Task: estimate the DFT (r2SCAN) result for an O atom (bonded to 2 In and 2 Ga at 1.88 to 2.27 Å) in amorphous oxide of In and Ga in the atomic ratio 2:1 (pristine, quenched model 5) (remark: such values missed their lab check; a learned potential made the glass).
Answer: NQCC C_Q for ¹⁷O 1.57 MHz and electric field gradient asymmetry parameter 0.39

Q: What does HSE06 on r²SCAN geometries give for an O atom (bonded to 1 Ga and 2 Zn; 3.17 Å from the defect) at an O vacancy with one H 2.2 Å away (charge -1; as H on metal; the missing O was bonded to 1 In, 1 Ga and 1 Zn; the metals nearest to the vacant site are In at 1.6 Å, Ga at 1.7 Å, Zn at 2.5 Å, Zn at 2.7 Å and Ga at 3.7 Å) in amorphous InGaZnO₄ (a-InGaZnO₄) (remark: such values missed their lab check; a learned potential made the glass; metals trap two of the electrons, and in HSE06 such forms are almost never as stable as charge +1)?
A: The NQCC C_Q for ¹⁷O is 4.39 MHz.

Q: What does DFT (r2SCAN) give for an O atom (bonded to 1 In and 2 Ga; 3.13 Å from the defect) at an O vacancy holding one H (charge -1; as H on metal; the missing O was bonded to 1 In and 2 Ga; nearest metals Ga at 1.3 Å, Ga at 2.0 Å, In at 2.2 Å, Ga at 3.5 Å and Ga at 3.6 Å) in amorphous oxide of In and Ga in the atomic ratio 1:5 (remark: such values missed their lab check; a learned potential made the glass; metals trap two of the electrons, and in HSE06 such forms are almost never as stable as charge +1)?
A: The NQCC C_Q for ¹⁷O is 6.19 MHz and the electric field gradient asymmetry parameter is 0.40.

Q: What does HSE06 on r²SCAN geometries give for an O atom (bonded to 1 In and 3 Zn; 2.45 Å from the defect) at an O vacancy holding two H (charge +2; as one H on metal and a hydroxyl; the missing O was bonded to 1 In and 3 Zn; nearest metals Zn at 1.7 Å, In at 1.9 Å, Zn at 2.2 Å, Zn at 2.7 Å and In at 3.3 Å) in amorphous In-Zn oxide (In:Zn = 1:2) (remark: such values missed their lab check; a learned potential made the glass)?
A: The NQCC C_Q for ¹⁷O is -3.09 MHz.

Q: What does DFT (r2SCAN) give for an O atom (bonded to 3 In and 1 Zn; 2.71 Å from the defect) at an O vacancy with one H 2.9 Å away (charge -1; as H on metal; the missing O was bonded to 3 In and 1 Zn; the metals nearest to the vacant site are In at 1.9 Å, In at 2.1 Å, Zn at 2.2 Å, In at 2.2 Å and In at 3.6 Å) in amorphous In-Ga-Zn oxide (In:Ga:Zn = 4:1:1) (remark: such values missed their lab check; a learned potential made the glass; it may ionize in a larger cell; metals trap two of the electrons, and in HSE06 such forms are almost never as stable as charge +1)?
A: The NQCC C_Q for ¹⁷O is 4.22 MHz and the electric field gradient asymmetry parameter is 0.79.

Task: estimate the HSE06 on r²SCAN geometries result for an O atom (bonded to 2 In and 1 Ga at 1.80 to 2.13 Å) in amorphous In-Ga-Zn-O (In:Ga:Zn = 1:3:2) (pristine, quenched model 6) (remark: such values missed their lab check; a learned potential made the glass).
Answer: NQCC C_Q for ¹⁷O 4.31 MHz

Q: What does LAK on r²SCAN geometries give for an O atom (bonded to 1 In and 2 Ga; 2.82 Å from the defect) at an O vacancy holding one H (charge +1; as H on metal; the missing O was bonded to 1 In and 2 Ga; nearest metals Ga at 1.6 Å, In at 2.2 Å, Ga at 2.8 Å, In at 3.4 Å and Ga at 3.6 Å) in amorphous oxide of In and Ga in the atomic ratio 1:1 (remark: such values missed their lab check; a learned potential made the glass; includes a lasting rearrangement of the glass)?
A: The NQCC C_Q for ¹⁷O is 5.34 MHz.

Q: What does HSE06 on r²SCAN geometries give for an O atom (bonded to 1 In, 1 Ga and 1 Zn; 2.93 Å from the defect) at an O vacancy (charge 0; the missing O was bonded to 2 Ga and 1 Zn; nearest metals Ga at 1.5 Å, Ga at 1.6 Å, Zn at 2.4 Å, Ga at 3.3 Å and Zn at 3.5 Å) in amorphous In-Ga-Zn-O (In:Ga:Zn = 1:3:6) (remark: such values missed their lab check; a learned potential made the glass)?
A: The NQCC C_Q for ¹⁷O is 4.97 MHz.

Q: What does DFT (r2SCAN) give for an O atom (bonded to 2 Ga and 1 Zn; 3.36 Å from the defect) at an O vacancy holding one H (charge -1; as H on metal; the missing O was bonded to 3 Ga; nearest metals Ga at 1.6 Å, Ga at 2.1 Å, Ga at 2.2 Å, Zn at 3.2 Å and Ga at 3.6 Å) in amorphous oxide of Ga and Zn in the atomic ratio 5:1 (remark: such values missed their lab check; a learned potential made the glass; metals trap two of the electrons; the sign means little, as η is near 1)?
A: The NQCC C_Q for ¹⁷O is 4.93 MHz and the electric field gradient asymmetry parameter is 0.94.

Q: What does DFT (r2SCAN) give for an O atom (bonded to 1 In, 1 Ga and 1 Zn at 1.83 to 2.03 Å) in amorphous In-Ga-Zn oxide (In:Ga:Zn = 3:2:1) (defect-free, quenched sample 7) (remark: such values missed their lab check; a learned potential made the glass)?
A: The NQCC C_Q for ¹⁷O is 5.42 MHz and the electric field gradient asymmetry parameter is 0.61.

Task: estimate the HSE06 on r²SCAN geometries result for an O atom (bonded to 2 Ga and 2 Zn; 3.93 Å from the defect) at an O vacancy (charge 0; the missing O was bonded to 1 Ga and 2 Zn; nearest metals Zn at 1.3 Å, Ga at 1.6 Å, Zn at 1.7 Å, Zn at 3.4 Å and Ga at 3.5 Å) in amorphous oxide of Ga and Zn in the atomic ratio 1:2 (remark: such values missed their lab check; a learned potential made the glass).
Answer: NQCC C_Q for ¹⁷O -4.20 MHz

Q: What does HSE06 on r²SCAN geometries give for an O atom (bonded to 3 In and 1 Zn at 1.93 to 2.27 Å) in amorphous oxide of In and Zn in the atomic ratio 2:1 (pristine, quenched model 4) (remark: such values missed their lab check; a learned potential made the glass)?
A: The NQCC C_Q for ¹⁷O is -2.81 MHz.